PET-MAD-S 1.6 (machine-learned potential) predicts that CsPbBr2I [Pmmm] has an enthalpy of formation of -1.47 eV atom⁻¹.

PBE+U gives Mg2GdCd5 [Cmcm] an enthalpy of formation of -0.15 eV atom⁻¹.

PBE gives Al7P2As5 [R3m] an enthalpy of formation of -0.52 eV atom⁻¹.

PBE+U gives Rb2FeZnF6 [R3m] an enthalpy of formation of -2.78 eV atom⁻¹.